Ru2Co3Ni (P3m1, No. 156) | PET-OMat-S (machine-learned potential) | elastic stiffness constant C44: 95.03 GPa | ν_VRH: 0.279 | aggregate compressional wave velocity VP: 6.009 km/s | shear sound speed (polycrystalline): 3.326 km/s | Debye temperature (elastic): 481.2 K
Ba2CrO3F (P4/nmm) | PET-OMat-S (machine-learned potential) | elastic stiffness constant C44: 22.35 GPa | ν_VRH: 0.305 | aggregate compressional wave velocity VP: 4.862 km/s | shear sound speed (polycrystalline): 2.575 km/s | Debye temperature (elastic): 337.6 K